Within PET-OMAD-S (machine-learned potential), Ge₄SeS₃ (#6) (remark: doubtful: it includes the strain energy of another functional's geometry) is found to have a ΔH_mix relative to GeSe (Pnma) and GeS (Pnma) of 4.613 meV per atom.